Calculated properties

B3LYP-D4/C-PCM with no outer waters gives aqueous-phase [Ce(C4H5NO4)(H2O)6]+ (tricapped trigonal prismatic, doublet, ligand bound by 1 amine N and 2 carboxyl O; ligand, in any protonation state: iminodiacetate) (remark: a structure keeps a stray imaginary mode) a bond length r(Ce–O) to the ligand's carboxyl group of 2.437 Å, a r(Ce–N_amine) of 2.711 Å, a shortest bond distance between cerium and an aqua ligand of 2.619 Å and a Ce–H2O bond length (max) of 2.657 Å.